First-principles data

## reaction Ru(C2H5)Cp(CO)2* → Ru(C2H5)Cp(CO)* + CO* on Ru(0001) precovered with 3.1 C2H5 per nm², in-plane cell area 1.59 nm²
harmonic transition-state theory on r2SCAN+rVV10//rev-vdW-DF2 results
remark: the same calculation in rev-vdW-DF2 missed its lab check on clean surfaces' barriers; the barrier may be too high, as the path starts above the reactants' lowest state; any barrier to entering the layer is left out; may be too fast, as any rise to the separated fragments isn't counted
log10 of the reactive sticking coefficient at 300 °C, neglecting site blocking by the layer: 0.0